Simulation summary

[DFT-PBEsol] C3 N1 Ti4 (Pm3̄m): average volume per atom = 10 Å^3/atom
[DFT-PBE] ordered NiGe₀.₁₂₅Si₀.₈₇₅ (Pm), under uniaxial strain of +4.5% in the [100] direction: average volume per atom = 13 Å^3/atom